{"compound": "C2CoMg2Ni5", "space_group": "#139", "method": "SevenNet-0 (machine-learned potential)", "polycrystalline transverse sound velocity [km/s]": 1.973, "Debye temperature from elastic constants [K]": 299.2}
{"compound": "F6NiSr", "space_group": "#166", "system": "(11-20)-plane biaxial strain: -4.5%", "method": "DFT (r2SCAN)", "ε(0)": 8.9}
{"compound": "CInTi2", "space_group": "#160", "method": "HSE12s", "calculated energy band gap [eV]": 0.00, "expt.": "CInTi2 (P63/mmc): band gap = 0 eV (a metal, no gap)"}
{"compound": "GaIn3S3Se", "space_group": "#6", "system": "ε_biax = -3% in the (001) plane, all other strains zero", "method": "DFT (r2SCAN)", "remark": "without LO-TO splitting", "maximum zone-center phonon frequency (no LO-TO splitting) [cm-1]": 348}
{"compound": "BaN2Se2Sr4", "space_group": "#12", "method": "MACE-MPA-0 (machine-learned potential)", "remark": "without LO-TO splitting", "maximum zone-center phonon frequency (no LO-TO splitting) [cm-1]": 324}
{"compound": "TiNbO4", "space_group": "I-4m2", "method": "AM05", "D(E) averaged from about 0.4 eV below to about 0.4 eV above EF [states/eV per atom]": 0.672, "spin polarization around the Fermi energy [%]": 38.67, "largest single-site spin moment (m_max) [μ_B]": 0.451}
{"compound": "CuHg3Ti4", "space_group": "#139", "method": "DFT-PBEsol", "magnetic moment per atom [μ_B/atom]": 0.20}
{"compound": "Ag2SSiTe3Zn", "space_group": "#8", "system": "keeping the Ag2CdSiSTe3 lattice", "method": "DFT (r2SCAN)", "remark": "without LO-TO splitting", "maximum zone-center phonon frequency (no LO-TO splitting) [cm-1]": 419}
{"compound": "As2BaTl2", "space_group": "#166", "method": "MACE-MPA-0 (machine-learned potential)", "elastic stiffness constant C44 [GPa]": 11.23, "VRH Poisson's ratio": 0.296, "vL (polycrystal) [km/s]": 2.561, "polycrystalline transverse sound velocity [km/s]": 1.379, "Debye temperature from elastic constants [K]": 143.2}
{"compound": "As2Ga3In3P4", "space_group": "#156", "method": "DFT (r2SCAN)", "remark": "without LO-TO splitting", "maximum zone-center phonon frequency (no LO-TO splitting) [cm-1]": 373}
{"compound": "GeS2", "space_group": "#122", "system": "at a pressure of 2 GPa", "method": "DFT-PBEsol", "remark": "without LO-TO splitting", "maximum zone-center phonon frequency (no LO-TO splitting) [cm-1]": 402}
{"compound": "Au3Se4V", "space_group": "#215", "system": "(110)-plane biaxial strain: +1.5%", "method": "hybrid DFT (HSE06)", "volume [Å³/atom]": 28.2}